{"compound": "Cu3AsSeS3", "space_group": "#8", "method": "r²SCAN", "axial strain εa (%) at a volume strain of 1%": 0.33, "Δb/b (%) per 1% ΔV/V": 0.35, "percentage lattice strain Δc/c at 1% volume dilatation": 0.33}
{"compound": "AgZn2AlSe4", "space_group": "#121", "method": "r²SCAN", "axial strain εa (%) at a volume strain of 1%": 0.33, "percentage lattice strain Δc/c at 1% volume dilatation": 0.34}
{"compound": "Cs2Pt3Se4", "space_group": "#69", "method": "r²SCAN+rVV10", "axial strain εa (%) at a volume strain of 1%": 0.18, "Δb/b (%) per 1% ΔV/V": 0.08, "percentage lattice strain Δc/c at 1% volume dilatation": 0.74}
{"compound": "SrSnS3", "space_group": "Pnma", "method": "r²SCAN", "axial strain εa (%) at a volume strain of 1%": 0.51, "Δb/b (%) per 1% ΔV/V": 0.24, "percentage lattice strain Δc/c at 1% volume dilatation": 0.25}
{"compound": "L-Mg2NF", "method": "r²SCAN", "axial strain εa (%) at a volume strain of 1%": 0.21, "percentage lattice strain Δc/c at 1% volume dilatation": 0.59}
{"compound": "NiCr2S4", "space_group": "#12", "method": "r²SCAN", "axial strain εa (%) at a volume strain of 1%": 0.44, "Δb/b (%) per 1% ΔV/V": 0.29, "percentage lattice strain Δc/c at 1% volume dilatation": 0.34}
{"compound": "lead zirconate titanate 50/50 (Pb2ZrTiO6)", "space_group": "#99", "method": "r²SCAN", "axial strain εa (%) at a volume strain of 1%": 0.09, "percentage lattice strain Δc/c at 1% volume dilatation": 0.82}
{"compound": "K2PdF6", "space_group": "P-3m1", "method": "r²SCAN", "axial strain εa (%) at a volume strain of 1%": 0.26, "percentage lattice strain Δc/c at 1% volume dilatation": 0.47}